Computed values

formula; symmetry; system; theory; remark; result
amorphous Si3N4 with 4.3 NH2 and 4.3 NH per nm²; -; "etch step (*N)2SiF2 + HF(g) → (*N)SiF3 + *NH (HF breaking the Si-N back bond, with a neighbouring group of the surface as the proton's relay; once the site has reacted with 1 HF), at the Si that starts bonded to F at 1.59, F at 1.61, N at 1.73 and N at 1.75 Å, whose 1.73 Å bond breaks, 1.16 nm² cell"; r2SCAN+rVV10; "a proton is already shared or passed in the adsorbed state; one patch of a glass that a learned potential made; one site of one small amorphous model; the surface is metastable, as it has a lower form"; "zero-point energy correction to the barrier relative to the adsorbed reactant -0.04 eV; ZPE(adsorbed reactant state) − ZPE(separated reactants) 0.07 eV"
the reaction Ru(C6H6)(chd)* → Ru(cyclo[CH2CHCHCHCHCH])(C6H6)* + H* on Ru(10-15) precovered with 5.9 O per nm²; -; 1.69 nm² cell, chd: 1,3-cyclohexadiene; harmonic transition-state theory on optB88-vdW//rev-vdW-DF2; "the same calculation in rev-vdW-DF2 missed its lab check on clean surfaces' barriers; the layer rearranges into a higher form than its reference, and a lower one may exist; an adsorbate's ring lies on the surface, and has nearly left its metal; the barrier may be far too high, as the path may not begin at the reactant's lowest pose; the search may have missed a lower arrangement of the layer; the barrier may be too low, as DFT didn't follow the whole path; may be too fast, as any rise to the separated fragments isn't counted"; "log10 of the forward rate constant in s⁻¹ at 200 °C 9.3; log10 of the forward rate constant in s⁻¹ at 300 °C 10.1; log10 of the forward rate constant in s⁻¹ at 400 °C 10.7"
bare W(110); -; ordered monolayer of the thiol C11H25NS (R-SH → RS* + ½ H2, R = 11-aminoundecyl), 4.04 molecules per nm², 2 per cell; optB88-vdW on rev-vdW-DF2 geometries; not checked against measurements; average reaction energy per adsorbate (uncoated surface and gas as reference, negative = favourable) -3.64 eV
amorphous gallium zinc oxide with an atomic Ga:Zn ratio of 5:1; -; "O atom (bonded to 3 Ga; 2.59 Å from the defect) at interstitial H (charge -1; as H on metal; nearest metals Zn at 1.7 Å, Ga at 1.7 Å, Zn at 2.5 Å, Ga at 2.9 Å and Ga at 3.1 Å)"; LAK on r2SCAN geometries; "such values missed their lab check; a learned potential made the glass; usually not the lowest form at this charge"; electric quadrupole coupling constant C_Q of the O-17 nucleus 4.29 MHz
H/Ge(111) at a coverage of one H on every top-layer Ge atom; -; etch step (*Ge)SiHCl2 + HF(g) → *GeH + SiHCl2F(g) (HF breaking the last Si-Ge back bond), 1.25 nm² cell; transition-state theory on RPBE//r2SCAN+rVV10; r2SCAN+rVV10 missed its lab check on barriers; "log10 of the reaction rate per free site in s⁻¹ from the gas phase at 1 Torr and 25 °C -21.7; log10 of the reaction rate per free site in s⁻¹ from the gas phase at 1 Torr and 250 °C -11.2; log10 of the reaction rate per free site in s⁻¹ from the gas phase at 1 Torr and 600 °C -5.5"
reaction of the F⁻ anion with Al(OH)F(H2O)–NHAl(OH)2(H2O) (model compound for AlN) that cleaves the Al–N linkage in water; -; 3 further explicit waters, etchant at 1 mol/L, a path on which the metal first binds the new group; ωB97M-V/SMD//B3LYP-D4; "this method missed its lab check; includes the metal's uptake of water; the metal may hold too few waters; forms with a further bridge, which can be much lower, were left out"; "Gibbs free energy of the reactant complex relative to the separated reactants at 25 °C -1.8 kJ mol⁻¹; Gibbs energy of activation for TS1 measured from the separated reactants (Al-F formation and H transfer, 25 °C) 8.1 kJ mol⁻¹; ΔG(separated reactants → intermediate) at 25 °C, with the bond still intact and a new ligand other than water on the metal -31.6 kJ mol⁻¹; Gibbs energy of the Al–N cleavage transition state (TS2) at 25 °C measured from the reactants at infinite separation 15.2 kJ mol⁻¹; product-complex free energy at 25 °C, referenced to the free reactants -71.0 kJ mol⁻¹"
hydroxylated hexagonal La2O3(0001), with 10.0 OH per nm²; -; "reaction O-H* + O-Ta(NMe2)4* → (O)2Ta(NMe2)3* + HNMe2 (later ligand exchange; following O-H* + Ta(NMe2)5 → O-Ta(NMe2)4* + HNMe2; the grafted Ta is bonded to one O of the surface), 1.20 nm² cell"; transition-state theory on rev-vdW-DF2//r2SCAN+rVV10; "r2SCAN+rVV10 missed its lab check on barriers; the products lie above the transition state"; "log10[k(100 °C)/s⁻¹] 8.5; log10[k(200 °C)/s⁻¹] 9.4; log10[k(300 °C)/s⁻¹] 9.9; log10[k(400 °C)/s⁻¹] 10.3"
sublimation 1/2 Ca2(iPr-guan)4(s) → CaC18H40N6(g); -; molecular crystal, space group P-1, 2 formula units per primitive cell, hypothetical packing copied from the Sr analogue; r2SCAN+rVV10//rev-vdW-DF2; the same calculation in rev-vdW-DF2 missed its lab check on differences between like compounds; "E_sub (no ZPE or thermal corrections) 197.7 kJ mol⁻¹; estimated sublimation enthalpy ΔH_sub at 298 K (static ΔE_sub − 2RT) 192.7 kJ mol⁻¹"
beta-Ga2O3; C2/m; Be on Ga's site next to a vacancy of O, on the Ga site with 6 O neighbours at a mean 2.00 Å and the O site with 3 Ga neighbours at a mean 1.87 Å, net spin 1 μB at charge 0 and 0 μB at charge -1, in a metastable form at charge 0; HISS; "one charge is never the lowest (negative U); the host also self-traps holes; such barriers missed their lab check, and real ones can be far lower"; "classical hole capture barrier at charge -1 from the configuration coordinate diagram 0.66 eV; nonradiative hole capture barrier in the Marcus approximation, charge state -1 before capture 0.38 eV"
Nb4N3; I4/mmm; Ni_Nb defect, the lowest of the inequivalent sites; r2SCAN meta-GGA; -; "partial charge on nickel from Bader analysis 0.49 e; magnetic moment on the Ni atom 0.9 μ_B; relaxation volume ΔV_rel -3.3 Å³; shortest Ni-N interatomic distance 2.01 Å"
ZnInGaO4; R3m; Pb_Zn defect, ordered model, charge +2, no free-carrier scattering, 1e20 defects/cm³, averaged over directions; r2SCAN + T-matrix and Boltzmann transport; "this method missed its lab check on dopants that give free carriers; the defect's scattering is probably a little low; the real, disordered material conducts heat much less well"; "lattice thermal conductivity (T = 300 K, boundary mean free path Λb = 20 nm) 4.66 W m-1 K-1; lattice thermal conductivity (T = 300 K, boundary mean free path Λb = 100 nm) 7.21 W m-1 K-1; lattice thermal conductivity (T = 300 K, boundary mean free path Λb = 1000 nm) 11.1 W m-1 K-1"
H loss from SiHN(C(CH3)(NCH3))(CH3)* to give SiN(C(CH3)(NCH3))(CH3)* + H* on the Co/Si-terminated (110) facet of CoSi2; -; -; r2SCAN+rVV10//rev-vdW-DF2; not checked against measurements; ΔrE for separately adsorbed species -0.59 eV
HfF4 (100) surface; -; reaction Hf(NH2)* + F* + NH3(g) → Hf(NH2)2* + HF(g) at a top Hf atom (originally bonded to 6 F), 1.52 nm² cell; r2SCAN+rVV10; not checked against measurements; energy change on ligand uptake 0.90 eV
TiO2; P4_2/mnm; rutile-type structure, in shear on (001) along [010], other stresses relaxed; r2SCAN meta-GGA; "this method missed its lab check; in r2SCAN an instability sets in before the peak"; "theoretical strength in shear τth (first local maximum of the Cauchy stress) 34.9 GPa; theoretical shear strength normalised by the shear modulus 0.272"
V2AlC; P6_3/mmc; Ga_V defect; optB86b-vdW on r2SCAN geometries; not checked against measurements; Ga impurity formation energy, referenced to bulk Ga and bulk V 2.89 eV
O vacancy with added N near the amorphous HfO2/amorphous SiO2 interface (model 2); -; 1.0 Å into the amorphous HfO2 from interface 1; TASK; "one site in one model; shallow levels aren't counted; includes a wider rearrangement of the stack; a more oxidized form may be more stable"; "stable charge state at the a-HfO2 VBM 5 e; stable charge state at the CBM of amorphous HfO2 -1 e"
4H-SiC; P63mc; F on C's site next to Ge on Si's site, 4H polytype, charge 0, spin 1/2, on the hexagonal site of Si and the quasi-cubic site of C, about C1 symmetry, nucleus: Ge with 3 C at 1.95 to 2.06 Å, part of the defect, 3.53 Å from the atom with the most spin; HSE06 hybrid DFT; -; "e²qQ/h of ⁷³Ge -24.9 MHz; asymmetry parameter η 0.66; local spin population from Voronoi analysis 0.006 electrons; Ns↑ − Ns↓ in the atom's PAW sphere 0.001 electrons; p-projected spin magnetization within the atom's PAW sphere 0.001 electrons; d-projected spin magnetization within the atom's PAW sphere 0.002 electrons"
the aqueous cleavage of the Si-C bond of SiF3-CH=CH2 (a cluster model of a low-k film, as made or after a plasma) by water; -; 3 further explicit waters, in pure water, associative path; ωB97M-V/C-PCM//B3LYP-D4; this method missed its lab check; "ΔG‡(25 °C, largest rise from reactants or any earlier minimum) 124.5 kJ mol⁻¹; log10(k_Eyring/s⁻¹) per bond at 25 °C in pure water -9.0"
amorphous indium gallium oxide with an atomic In:Ga ratio of 1:2; -; "Ga atom (with a share of the trapped electrons; neighbours O at 1.90, 1.94 and 2.16 Å; nearest metal Ga at 2.62 Å; 3.17 Å from the defect) at interstitial H (charge -1; as a hydroxyl; nearest metals Ga at 2.5 Å, In at 2.6 Å, Ga at 2.8 Å, In at 2.9 Å and Ga at 2.9 Å)"; r2SCAN meta-GGA; "such values missed their lab check; a learned potential made the glass; metals trap two of the electrons, and in HSE06 such forms are almost never as stable as charge +1; includes a lasting rearrangement of the glass"; "gallium-71 quadrupolar coupling C_Q -36.1 MHz; electric field gradient asymmetry parameter 0.76"
(101) face of alpha-cristobalite (SiO2) bearing 4.9 fluorine atoms per square nanometer; -; "C atom (in C6H18N3Zr; bonded to 3 H and N; one of 6 alike) of reacted Zr(NMe2)4 (split into C6H18FN3Zr (with F from the slab, on O and Si) and C2H6N (on Si)), coverage 0.61 per nm²"; PBEsol ΔSCF on r2SCAN+rVV10 geometries; "not checked against measurements; other products may be lower"; C 1s chemical shift relative to C bonded to 3 H and N in gaseous tetrakis(dimethylamido)zirconium, averaged over 8 such atoms 1.08 eV
N2H4 adsorbed on bare TiN(111), ending in Ti; -; coverage 1.08 per nm², intact; vdW-DF2; "the same calculation in r2SCAN+rVV10 missed its lab check; at best metastable, as a reacted form is lower in r2SCAN+rVV10"; binding energy to the surface (negative if bound) -1.43 eV
NbN(100), bare before modification, with each of 10.3 N per nm² replaced by 3 F; -; reaction N(surface) + 3 HF(g) → 3 F(surface) + NH3(g), 0.78 nm² cell; RPBE//r2SCAN+rVV10; "not checked against measurements; a rebuilt layer, which a real surface needn't reach; the slab may be too thin"; "mean differential reaction energy over the range from zero to this coverage -1.82 eV; average reaction energy from 7.7 per nm² to this coverage 0.34 eV"
(111)-oriented polar orthorhombic HfO2 (space group Pca2_1) between short-circuited (0001)-oriented ruthenium electrodes; -; 6 cation planes thick, hcp Ru strained to fit the film, abrupt single-domain model, polarization counted from cubic fluorite, with 1/2 N added for each outermost cation at its top interface, polarized away from the top interface; RPBE on r2SCAN+rVV10 geometries; the same calculation in HSE06 missed its lab check; "electron Schottky barrier height with polarization pointing away from the interface 2.31 eV; Schottky barrier for electrons ΦBn (P toward the contact) 2.14 eV; hole injection barrier at the electrode from which the polarization points away 2.23 eV; p-type SBH (polarization into the interface) 2.39 eV"
the transition state for diffusion of P into the Si-terminated hexagonal MoSi2(10-11) surface; -; 1.4 P atoms/nm², between its most stable site on the surface and that up to 2.15 Å deep; rev-vdW-DF2; the saddle leads to a state with a displaced host atom; "P vibrational frequency (lower of two transverse modes, frozen lattice) 263 cm^-1; frozen-host vibration frequency of the phosphorus atom for the harder of its two modes transverse to the path 493 cm^-1"